PBEsol predicts that Ta₂TiSi₃C₆ [P3m1, No. 156] ((11-20) plane strained biaxially by +2%) has an energy difference ΔE with respect to the unstrained lattice of 12.07 meV per atom and a mean biaxial stress (tension positive) of 8.025 GPa.

PET-OMAD-S (machine-learned potential) predicts that CaIrO3-type MgSiO₃ ((001) plane strained biaxially by -1%) has an energy difference ΔE with respect to the unstrained lattice of 2.596 meV per atom and a mean biaxial stress (tension positive) of -5.216 GPa.

SevenNet-0 (machine-learned potential) gives VFe₂C [Pna2₁, No. 33] (uniaxial strain ∥ [100]: -1.5%) an energy difference ΔE with respect to the unstrained lattice of 1.240 meV per atom and a uniaxial stress σ (positive in tension) of -2.608 GPa.

HSE06 predicts that Nb4Co3Ni3Cu2 [Pm] (+1.6% biaxial strain in the (001) plane) has an energy difference ΔE with respect to the unstrained lattice of 6.796 meV per atom and a mean biaxial stress (tension positive) of 5.238 GPa.

PET-MAD-S 1.6+D3(BJ) (machine-learned potential) gives SnS₂ [R-3m, No. 166] (biaxially strained by +1.5% in the (10-10) plane, cell otherwise fixed) an energy difference ΔE with respect to the unstrained lattice of 2.968 meV per atom and a mean biaxial stress (tension positive) of 1.302 GPa.

PET-OMat-S (machine-learned potential) predicts that Pb₄SnSe₂Te₃ [Imm2, No. 44] (biaxially strained by +4.5% in the (010) plane, cell otherwise fixed) has an energy difference ΔE with respect to the unstrained lattice of 25.07 meV per atom and a mean biaxial stress (tension positive) of 2.268 GPa.

PBEsol gives Fe₃Si [Fm-3m, No. 225] (uniaxially strained by -4.5% along [111], zero transverse strain) (remark: doubtful) an energy difference ΔE with respect to the unstrained lattice of 34.83 meV per atom.

r2SCAN+D3(BJ) gives InGa2TeSe2 [P3m1] (+2% biaxial strain in the (0001) plane, other dimensions held) an energy difference ΔE with respect to the unstrained lattice of 6.692 meV per atom and a mean biaxial stress (tension positive) of 1.919 GPa.

PBEsol predicts that ordered Si₀.₅Sn₀.₅ [P4₁22, No. 91] (shear strain of +1.8% between the [100] and [001] directions) has an energy difference ΔE with respect to the unstrained lattice of 0.964 meV per atom and a σ_shear of 0.657 GPa.

SevenNet-0 (machine-learned potential) predicts that Zr₆CN₅ [C2/m, No. 12] (uniaxial strain ∥ [010]: +1%) has an energy difference ΔE with respect to the unstrained lattice of 0.999 meV per atom and a uniaxial stress σ (positive in tension) of 2.562 GPa.

PET-OMat-S (machine-learned potential) gives Ba3BiO [Pm-3m] (+2% biaxial strain in the (111) plane, other dimensions held) an energy difference ΔE with respect to the unstrained lattice of 6.295 meV per atom and a mean biaxial stress (tension positive) of 1.441 GPa.

PET-MAD-S 1.6 (machine-learned potential) gives Mg₂Fe₂Ge₂N [C2/m, No. 12] (biaxially strained by +1.5% in the (010) plane, cell otherwise fixed) an energy difference ΔE with respect to the unstrained lattice of 4.717 meV per atom and a mean biaxial stress (tension positive) of 3.507 GPa.

MACE-MPA-0 (machine-learned potential) gives AsTe [Fm-3m, No. 225] (uniaxial strain ∥ [001]: +1%) an energy difference ΔE with respect to the unstrained lattice of 1.067 meV per atom and a uniaxial stress σ (positive in tension) of 1.298 GPa.

PBEsol gives Mg₂AuInS₄ [I-42m, No. 121] (biaxially strained by +3% in the (001) plane, cell otherwise fixed) an energy difference ΔE with respect to the unstrained lattice of 16.45 meV per atom and a mean biaxial stress (tension positive) of 3.653 GPa.

r²SCAN gives Zn₃STe₂ [C222, No. 21] ((001) plane strained biaxially by -1.5%) an energy difference ΔE with respect to the unstrained lattice of 3.701 meV per atom and a mean biaxial stress (tension positive) of -1.639 GPa.

MACE-MPA-0 (machine-learned potential) predicts that Y₂Al₃Si₂ [C2/m, No. 12] ((100) plane strained biaxially by -3.6%) has an energy difference ΔE with respect to the unstrained lattice of 30.72 meV per atom and a mean biaxial stress (tension positive) of -7.711 GPa.